Calculated properties

[G0W0@r²SCAN + r²SCAN relaxation energies] polar orthorhombic zirconia, Li at the Zr position (remark: a charge may not be stable; the host's gap may be too narrow; the carriers probably lie mostly on the host's atoms; a doubtful quasiparticle; not converged with the cell's size; not checked against measurements): charge-state transition level (-1/0) referenced to the VBM = 0.68 eV
[rev-vdW-DF2 on r²SCAN+rVV10 geometries] SiCO glass without hydrogen (carbon content 9 at.%, represented by Si42C10O64), reaction Si-O + HF → Si-F + H-O of one molecule with one Si-O bond, attack on Si bonded to 3 O and 1 C, cleaving one typical 1.6 Å bond to O that bridges 2 Si at 131° (remark: barely checked against measurements; the glass is a bond-switching model; probably about 0.2 eV too low, to judge by coupled cluster on molecules; the attacked bond doesn't fully break; a higher saddle may lie on the way): ΔE‡ (relative to the separated gas molecule and glass) = 1.06 eV, activation energy relative to the molecule's lowest-energy state next to the bond = 1.43 eV
[vdW-DF2] SiH2(NMe2)2 adsorbed on bare cubic TaN(100), distorted, associative (non-dissociative) adsorption at 0.65 nm⁻² (remark: the same calculation in r2SCAN+rVV10 missed its lab check; the clean slab has a lower form in this method; the thin slab distorts; the surface is metastable, as it has a lower form): adsorption energy, defined as E(adsorbate/surface) − E(surface) − E(free adsorbate) = -1.67 eV
[r²SCAN+rVV10] clean (100) surface of TiN, reaction ZnEt2 → ZnEt* + Et* (ZnEt2 = diethylzinc), 1.16 nm² periodic slab model: d_TS(Zn–C) of the bond cleaved in the reaction = 3.54 angstrom, lower bound on the imaginary frequency of the transition state = 214 cm⁻¹
[RPBE on r²SCAN+rVV10 geometries] one Sr atom on free-standing monolayer h-BN with a divacancy (remark: the same calculation in r2SCAN+rVV10 missed its lab check): −ΔE_ads at the most stable site, relative to the free atom = 5.53 eV, E_TS (through-sheet penetration, free atom = 0) = -1.79 eV, energy of the lowest-energy site referenced to the adatom on the pristine sheet = -5.67 eV, energy at the top of the pass-through path measured from the adatom state on the pristine monolayer = -1.93 eV
[TASK on r²SCAN geometries] InGaZnO4 (R3m) with Si on 25% of the Zn sites (3.1×10²¹ cm⁻³), crystal with Ga and Zn in separate layers, periodic array of neutral dopants, at the undoped r2SCAN lattice, no spin-orbit coupling (remark: not checked against measurements): number of free electrons per dopant atom = 2
[PBEsol ΔSCF on r²SCAN+rVV10 geometries] bare AlN (10-10) substrate, N atom (in C2H6N; bonded to 2 C, and to Al of the surface) of reacted SiH(NMe2)3 (split into C4H13N2Si (on Al and N) and C2H6N (on Al)), θ = 1.08 nm⁻² (remark: its lab check passed, but had no case like this; other products may be lower): binding energy E_b of the nitrogen 1s level with respect to the vacuum level of the surface without adsorbates (calibrated to one measured line) = 402.70 eV, N 1s relative binding energy (substrate line set to zero) = 1.34 eV
[HSE06 ΔSCF on r²SCAN geometries] 4H-silicon carbide, pair made of O at the C position and Ge at the Si position, 4H polytype, charge 0, on the Si site with 4 C at 1.89 to 1.90 Å and the C site with 4 Si at 1.89 Å, atom: O with 2 Si at 1.68 Å, part of the defect (remark: such values missed their lab check): O 1s binding energy minus that of oxygen substituting for carbon in charge state +2 = -2.78 eV
[transition-state theory on r²SCAN+rVV10] bare (110) face of tungsten, reaction Hf(MeCp)2Me(OMe) → C14H19HfO* + H* (by C-H scission; Hf(MeCp)2Me(OMe) = methoxo(methyl)bis(methylcyclopentadienyl)hafnium) at a full inhibitor layer of bis(dimethylamino)dimethylsilane (bound by SiMe2(NMe2)2 → SiC4H12N* + C2H6N*; 1.3 per nm²), supercell area 1.48 nm², p_gas = 10 Pa (remark: not checked against measurements; assumes that the H is carried off; the inhibitors move aside, over an unknown barrier; with estimated vibrations): common logarithm of the net per-site reaction rate in s⁻¹ at 150 °C, competition from other reactions ignored = -8.1, common logarithm of the net per-site reaction rate in s⁻¹ at 250 °C, competition from other reactions ignored = -7.4, common logarithm of the net per-site reaction rate in s⁻¹ at 350 °C, competition from other reactions ignored = -6.8
[DFT-r2SCAN] amorphous In-Ga-Zn oxide (In:Ga:Zn = 1:3:6), O atom (bonded to 4 Zn; 3.39 Å from the defect) at interstitial H (charge -1; as H on metal; nearest metals Zn at 1.7 Å, Zn at 1.7 Å, Zn at 2.9 Å, Ga at 3.0 Å and Zn at 3.3 Å) (remark: such values missed their lab check; a learned potential made the glass; usually not the lowest form at this charge; includes a lasting rearrangement of the glass): ¹⁷O NMR quadrupolar coupling parameter C_Q = 1.85 MHz, EFG tensor asymmetry = 0.72
[DFT-r2SCAN] HfSiO4 [I41/amd], Si on Hf's site next to interstitial H, charge -1, C1 symmetry, local vibrational mode: the 2nd highest of 4, a bend or wag of H across its bond to Si, in a phonon gap (remark: its lab check passed, but had no case like this): mode frequency (harmonic) = 850 cm⁻¹, ω_harm (defect ²⁸Si → ³⁰Si) = 849 cm⁻¹, harmonic wavenumber after ¹⁶O → ¹⁸O isotopic substitution of one oxygen atom 1.67 Å from the defect's silicon = 844 cm⁻¹
[r²SCAN-D4//ωB97X-D3(BJ)] gas-phase electron-impact dissociative ionization e + P2H4 → PH2⁺ + PH2 + 2e, parent molecule: diphosphane (remark: not checked against measurements): thermochemical reaction threshold ΔE(0 K) = 12.43 eV
[HSE06 ΔSCF on r²SCAN+rVV10 geometries] a-SiO2 functionalized with OH at 4.1 groups/nm², N atom (in a molecule with no bond to the surface; bonded to 2 H and C; accepting an H bond from O) of intact adsorbed (3-aminopropyl)triethoxysilane, θ = 0.69 nm⁻² (remark: its lab check passed, but had no case like this; one small patch, and a learned potential made the glass; the surface is metastable, as it has a lower form): binding energy E_b of the nitrogen 1s level with respect to the vacuum level of the surface without adsorbates (calibrated to one measured line) = 405.10 eV
[r²SCAN+rVV10] planar-constrained hexagonal h-AlN with 25% of the cations replaced by Zn and 25% by Ti, σ = 0, single SQS configuration, Al24Zn12Ti12N48: cell volume normalised by the number of cation sites = 21.04 Å^3, lattice constant ratio (c/a) = 1.268
[optB88-vdW//r²SCAN+rVV10] Cu2O(100) surface bearing 5.6 bridging OH groups per nm², representing the native oxide of copper, reaction Mo(C6H6)2 → C12H11Mo* + H* (by C-H scission), 1.43 nm² periodic slab model (remark: not checked against measurements; a structure isn't fully relaxed): energy of the adsorbed products relative to the separated reactants, with surface annealing = -0.93 eV
[PBEsol ΔSCF on r²SCAN+rVV10 geometries] a-InGaZnO4 functionalized with OH at 6.9 groups/nm², C atom (in C5H8InO3; bonded to 3 H and C; one of 2 alike) of the adsorbed product of the step O-In(acac)2* + H2O → O-In(OH)(acac)* + Hacac (earlier: In(acac)3 binds at O-H and loses acac as Hacac), θ = 0.86 nm⁻² (remark: not checked against measurements; one small patch, and a learned potential made the glass; the surface is metastable, as it has a lower form; the product may have lower forms): core-level C 1s binding-energy shift (relative to C bonded to 3 H and C in gaseous In(acac)3) = -0.78 eV
[r²SCAN+rVV10] β-ZrF4(-111), reaction Zr* + 4 F* + 2 Sn(acac)2(g) → Zr vacancy + ZrF2(acac)2(g) + 2 SnF(acac)(g) at a top Zr atom (originally bonded to 6 F), 1.80 nm² cell (remark: this method missed its lab check on which materials etch): energy change of the overall reaction per etched atom = 1.86 eV
[PBE0-D3(BJ)//ωB97X-D3(BJ)] gas-phase dissociative electron attachment e⁻ + SiEt3Cl → SiEt2Cl + C2H5⁻ (remark: not checked against measurements): thermochemical reaction threshold ΔE(0 K) = 4.00 eV
[CCSD(T)//PBE0-D3(BJ)] the gas-phase reaction WCl5(NH2) → WCl5 + NH2 (remark: not checked against measurements; spin-orbit coupling is treated only roughly): BDE at 298 K = 226.4 kJ mol⁻¹
[ωB97M-V with measured sublimation enthalpies] reaction 1/2 [RhCl(PF3)2]2(g) → Rh(s) + 2 PF3(g) + 1/2 Cl2(g) (remark: this method missed its lab check): ΔH_298K for the reaction = 1.54 eV
[B2GP-PLYP-D3(BJ)//ωB97X-D3(BJ)] gaseous Zr(MeCp)(OMe), name: methoxo(methylcyclopentadienyl)zirconium (remark: the singlet is spin-contaminated, so the true gap is probably about twice this): ΔE_elec(singlet − triplet) = 0.14 eV
[HSE06 on r²SCAN+rVV10 geometries] 5-layer stack of BN in Ab Ba Ab Ba Ab stacking, site order: bottom to top, uppercase = anion (remark: not checked against measurements): E_VBM − E_vac (top-side vacuum, k at 0.93 of Γ→K) = -6.613 eV, fraction of the VBM probability density in layer 1 from the bottom = 13 %, fraction of the VBM probability density in layer 2 from the bottom = 24 %, fraction of the VBM probability density in layer 3 from the bottom = 26 %, fraction of the VBM probability density in layer 4 from the bottom = 24 %, fraction of the VBM probability density in layer 5 from the bottom = 13 %
[DFT-r2SCAN] polar orthorhombic (Pca21) Hf0.5Zr0.5O2, (001) film at +2% biaxial strain, one quasi-random Hf16Zr16O64 cell, uniform polarization reversal through the tetragonal structure (remark: not checked against measurements; the tetragonal structure is no minimum here, so the path may pass by others): c-axis spontaneous polarization, half the polarization change on switching = 43.3 μC/cm2
[LAK] vacant O site in a stack of non-crystalline Al2O3 between TaN(001) contacts with 4.8×10¹⁴ more O atoms per cm², within the amorphous Al2O3 layer, d = 4.1 Å from the electrode's outermost plane, interface 1, 3 Al neighbours, 8.0×10¹³ cm^-2 (remark: one site in one model; includes a wider rearrangement of the stack; not checked against measurements): E_f at the electrode's E_F (O2 molecule reference) = 7.01 eV, O scavenging energy, site to electrode interstitial (negative if favorable) = 5.55 eV, E(O moved to nearer interface) − E(O at this site) = 4.05 eV
[harmonic transition-state theory on r²SCAN+rVV10//rev-vdW-DF2] elementary step CCHCHCCHC* + * → CHCCHCHC* + C* on Ru(10-11) (remark: the same calculation in rev-vdW-DF2 missed its lab check on barriers; the barrier may be too low, as DFT didn't follow the whole path): log10 of the rate constant of the forward reaction in s⁻¹ at 200 °C = -0.5, log10 of the rate constant of the forward reaction in s⁻¹ at 300 °C = 2.0, log10 of the rate constant of the forward reaction in s⁻¹ at 400 °C = 3.7, common logarithm of the rate constant of the back reaction in s⁻¹ per site, at 300 °C and unit coverages = -0.1
[r²SCAN+rVV10] platinum cluster (n = 4) on a monolayer WS2 support, unreacted adsorbed state (remark: this method missed its lab check): energy of the heaped or upright form less the flat-lying form = -1.58 eV
[rev-vdW-DF2//r²SCAN+rVV10] trisilylamine adsorbed on fluorinated monoclinic HfO2(-111), with 18.3 F per nm², coverage 0.76 per nm², intact (remark: not checked against measurements; the surface is metastable, as it has a lower form; a bond of the surface opens): adsorption energy, defined as E(adsorbate/surface) − E(surface) − E(free adsorbate) = -0.56 eV
[PBEsol on HSE06 geometries] zinc-blende SiGe [F-43m], interstitial F, an ordered alloy, charge 0, spin 1/2, about Cs symmetry (remark: this charge is never the stable one): summed spin population Σρ(F) = 0.03 electrons, summed spin population Σρ(Ge) = 0.53 electrons, summed spin population Σρ(Si) = 0.45 electrons
[B2GP-PLYP-D3(BJ)//ωB97X-D3(BJ)] dissociative attachment process e + MoOF3 → F + MoOF2⁻ in the gas phase (remark: not checked against measurements): thermochemical reaction threshold ΔE(0 K) = 3.01 eV
[RPBE] F(ads) on bare Cu(111), atomic adsorption, θ = 1.14 nm⁻² (remark: the same calculation in r2SCAN+rVV10 missed its lab check): adsorption energy, defined as E(adsorbate/surface) − E(surface) − E(free adsorbate) = -3.63 eV, adsorption energy referenced to half a gas-phase F2 molecule = -2.65 eV
[harmonic transition-state theory on r²SCAN+rVV10//rev-vdW-DF2] Co(0001) surface reaction iPr-MeAMD(ad) + CH3CH2OH(ad) → H(iPr-MeAMD)(ad) + CH3CH2O(ad), HiPr-amd: N,N'-diisopropylacetamidine, iPr-amd: N,N'-diisopropylacetamidinate (remark: the same calculation in rev-vdW-DF2 missed its lab check on barriers): log10 of the site-normalized forward rate constant in s⁻¹ at unit coverages, 200 °C = 10.1, log10 of the site-normalized forward rate constant in s⁻¹ at unit coverages, 300 °C = 10.3, log10 of the site-normalized forward rate constant in s⁻¹ at unit coverages, 400 °C = 10.5, common logarithm of the rate constant of the back reaction in s⁻¹ per site, at 300 °C and unit coverages = 8.5
[CCSD(T)//ωB97X-D3(BJ)] gaseous Ti(SiH3)Cl3, name: trichloro(silyl)titanium (remark: not checked against measurements): ionization energy without geometry relaxation = 9.72 eV, adiabatic ionization energy (rearranged cation) = 7.97 eV, vertical EA = 2.00 eV, adiabatic electron affinity = 2.55 eV, anion VDE = 2.97 eV